DFT results

Calculations on an O atom (bonded to 1 Ga and 2 Zn; 3.70 Å from the defect) at interstitial H (charge -1; as a hydroxyl; nearest metals Ga at 2.4 Å, Zn at 2.5 Å, Zn at 2.9 Å, Zn at 2.9 Å and Ga at 3.1 Å) in amorphous InGaZnO4 (cooled at 3 K/ps) with r²SCAN (remark: not checked against measurements; a learned potential made the glass; metals trap two of the electrons, and in HSE06 such forms are almost never as stable as charge +1; without the cell's charged background, about 0.2 eV higher per unit of positive charge; with the core hole its sign may differ) yield an initial-state chemical shift of the O 1s binding energy from its mean in the defect-free film of -0.36 eV and an O 1s binding energy shift in the initial-state approximation, relative to the same atom without the defect of 0.12 eV.